Simulation summary

When a neutral vacant Se site (Va_Se) in Na2HgSe2 in C2/m is calculated with r2SCAN+rVV10, the M_tot(with vacancy) − M_tot(pristine) is 0.00 μ_B.

When a neutral vacant Se site (Va_Se) in La3Al2Se7 in P3 is calculated with r2SCAN+rVV10, the M_tot(with vacancy) − M_tot(pristine) is 0.00 μ_B.

We ran DFT (r2SCAN) on a neutral vacant O site (Va_O) in double perovskite Sr2AlTaO6 and found that its M_tot(with vacancy) − M_tot(pristine) is 0.00 μ_B.

When a neutral Al vacancy in TaNi13Pd2Al4 in P42/m is calculated with DFT (r2SCAN), the M_tot(with vacancy) − M_tot(pristine) is 2.37 μ_B.

When a neutral Ni vacancy in ScNiP in Pnma is calculated with DFT (r2SCAN), the M_tot(with vacancy) − M_tot(pristine) is 0.00 μ_B.

We ran DFT (r2SCAN) on a neutral vacant Sr site (Va_Sr) in Na2SrV4O12 in P4/nbm and found that its M_tot(with vacancy) − M_tot(pristine) is 1.98 μ_B.

When a neutral vacant Ag site (Va_Ag) in Sc10Pt4Cu3Ag3Sn6Sb4 in P2 is calculated with DFT (r2SCAN), the M_tot(with vacancy) − M_tot(pristine) is 0.00 μ_B.

We ran DFT (r2SCAN) on a neutral vacant Cd site (Va_Cd) in Cs4Cd6S9 in P1 and found that its M_tot(with vacancy) − M_tot(pristine) is 0.00 μ_B.

We ran DFT (r2SCAN) on a neutral vacant Ba site (Va_Ba) in SrPtSb-type BaPtAs and found that its M_tot(with vacancy) − M_tot(pristine) is 0.00 μ_B.

We ran DFT (r2SCAN) on a neutral vacant Ga site (Va_Ga) in Ga2CrS4 in I-4 and found that its M_tot(with vacancy) − M_tot(pristine) is 1 μ_B.

When a neutral vacant Pt site (Va_Pt) in L12 Pt3Sn in Pm-3m is calculated with DFT (r2SCAN), the M_tot(with vacancy) − M_tot(pristine) is 0.00 μ_B.

We ran r2SCAN+U on a neutral vacant vanadium site (Va_V) in V3(PO4)2 in Pca21 and found that its M_tot(with vacancy) − M_tot(pristine) is 1 μ_B.